Computed values

CsKBrI (R3m) by r2SCAN meta-GGA => calculated band gap E$_g$ 4.39 eV